Compound & Symmetry & Theory & Result \\
\hline
PdAsSe4 & P2/m & r²SCAN+rVV10 & Pd–Se nearest-neighbor distance 2.52 angstrom; As–Se nearest-neighbor distance 2.56 angstrom \\
Mg2FeO2(BO3) & Pbam & r²SCAN+U & energy separation to the next valence band of the same spin 0.00 eV \\
Al1 Sc1 Zn1 & P$\bar{6}$m2 & r2SCAN & small-sphere absorption in water over the 400–700 nm range 18 μm²/μm³; small-sphere absorption in water over the 700–1350 nm range 6.2 μm²/μm³ \\
B2 Br4 Cl2 & Pm & r²SCAN+rVV10 & valence-band separation E$_{v1}$ − E$_{v2}$ 0.29 eV \\
C18H10F8N2O2 & C2/c & r²SCAN+rVV10 & C–H nearest-neighbor distance 1.09 angstrom; C–O nearest-neighbor distance 1.23 angstrom; C–F nearest-neighbor distance 1.33 angstrom; C–N nearest-neighbor distance 1.35 angstrom; NN C–C separation 1.38 angstrom \\
Ac1 Tl3 & Pm$\bar{3}$m & r2SCAN & mean atomic volume 31.0 A^3/atom \\
RbHgFe2I8 & P1 & r²SCAN+U+rVV10 & Fe–I nearest-neighbor distance 2.51 angstrom; Hg–I nearest-neighbor distance 2.78 angstrom; Rb–I nearest-neighbor distance 3.58 angstrom \\
Ge1 I6 Sc1 Tl1 & P312 & r²SCAN+rVV10 & 4p-projected electron count per Ge site in the occupied bands 1.9; 5p-projected electron count per I site in the occupied bands 5.3; centre of gravity of the occupied I 5p states with respect to the top of the valence band -1.88 eV \\
I7 Rb1 Sn2 Tl2 & Imm2 & r²SCAN+rVV10 & mean atomic volume 45.2 A^3/atom \\
Ag4 Ca5 Ga1 & P4/mmm & r2SCAN & small-sphere absorption in water over the 400–700 nm range 41 μm²/μm³; small-sphere absorption in water over the 700–1350 nm range 6.0 μm²/μm³ \\
Li1 Rb3 S8 U3 & R$\bar{3}$m & r²SCAN+rVV10 & valence-band hole effective mass within the ab plane 5.8 m₀ \\
FrPd2O3 & R-3m & r2SCAN & 4d-projected electron count per Pd site in the occupied bands 8.4; centre of gravity of the occupied Pd 4d states with respect to the top of the valence band -2.94 eV; 2p-projected electron count per O site in the occupied bands 4.9; centre of gravity of the occupied O 2p states with respect to the top of the valence band -4.33 eV \\
Ag1 Al2 Ba1 & R$\bar{3}$m & r2SCAN & reflectivity (450 nm) 40 %; reflectivity (550 nm) 43 %; reflectivity (633 nm) 41 %; reflectivity (650 nm) 41 % \\
YAgIn6 & Cmmm & r2SCAN & PDOS(E$_F$) of yttrium 4d orbitals per eV per atom of Y 0.85; PDOS(E$_F$) of silver 4d orbitals per eV per atom of Ag 0.052; PDOS(E$_F$) of indium 5s orbitals per eV per atom of In 0.11; PDOS(E$_F$) of indium 5p orbitals per eV per atom of In 0.36 \\
In1 O1 Y3 & Ama2 & r²SCAN+rVV10 & In-site V$_{zz}$ -5.94 ×10²¹ V/m²; asymmetry parameter of the electric field gradient at In 0.83; magnitude of C$_Q$(In) 111 MHz; highest-frequency In NQR line 17.4 MHz; O-site V$_{zz}$ -1.53 ×10²¹ V/m²; asymmetry parameter of the electric field gradient at O 0.08 \\
P2 Pd3 Rb2 & C2 & r²SCAN+rVV10 & density of states at the Fermi level 0.42 per eV per atom \\